First-principles data

free-standing β-Ga2O3 (010) slab (C2/m phase) with 10 cation layers, indexed on a 12.2 × 3.0 × 5.8 Å cell, with 2 H2O taken up on each face per 69 Å² cell by r²SCAN+rVV10 (remark: not checked against measurements; sensitive to the arrangement of H) -> average bond length of OH bonded to 2 cations on the surface with the higher vacuum level 1.92 Å, average partial charge (Bader) on OH attached to 2 cations on the face where the vacuum level is higher -0.63 e